DFT results

1. zinc blende carborundum, hydrogen substitutional on carbon (H<sub>C</sub>), neutral, off-center H, 1 unpaired electron, defect concentration 1×10²⁰ cm⁻³: HSE06 (partly with r2SCAN force constants) + T-matrix and Boltzmann transport (remark: the same calculation in r2SCAN missed its lab check; leaves out scattering by the defect's spin or reorientation; from a small supercell, whose images affect the defect strongly) mean phonon-defect scattering rate from the mass change alone (2 THz) 0.0096 ns⁻¹, mean phonon-defect scattering rate from the mass change alone (3 THz) 0.049 ns⁻¹, mean phonon-defect scattering rate from the mass change alone (4 THz) 0.15 ns⁻¹, mean phonon-defect scattering rate from the mass change alone (6 THz) 0.78 ns⁻¹, mean phonon-defect scattering rate from the mass change alone (8 THz) 2.9 ns⁻¹, mean phonon-defect scattering rate from the mass change alone (12 THz) 6.4 ns⁻¹
2. beta-Ga2O3 (C2/m), La on Ga's site, octahedral Ga site, neutral, 1e20 defects/cm³: r2SCAN + T-matrix and Boltzmann transport (remark: this method missed its lab check) mean phonon-defect scattering rate from the mass change alone (1.5 THz) 0.54 ns⁻¹, mean phonon-defect scattering rate from the mass change alone (2 THz) 2.5 ns⁻¹, mean phonon-defect scattering rate from the mass change alone (3 THz) 27 ns⁻¹, mean phonon-defect scattering rate from the mass change alone (4 THz) 39 ns⁻¹, mean phonon-defect scattering rate from the mass change alone (6 THz) 20 ns⁻¹